First-principles data

| Crystal | System | Theory | Remark | Si 2p CLS vs. the average BE inside defect-free Si [eV] |
|---|---|---|---|---|
| SiO₂/Si(001) (model 3) | Si atom (bonded to 1 O at 1.64 Å and 3 Si at 2.33 to 2.35 Å; 2.9 Å from the defect's centre; 2.4 Å into the Si from the interface) at a regular Si-Si bond with added F (charge 0; spin moment 1 μB; 0.5 Å into the Si from the interface) in a stack | HSE06 ΔSCF | atoms' shifts narrowly missed their lab check; one small model of the interface; the mean of any spin-split line; the passivant doesn't stay bonded at the defect; the named bond stays whole, and another breaks; the frozen core made Si's shifts 12% too large in test molecules | 0.57 |